When a (11-20)-oriented surface of ordered Zn0.5Hg0.5Te (space group R3m) (6.8 Å film) is calculated with PBE+D3(BJ), the electron affinity χ is 4.0 eV.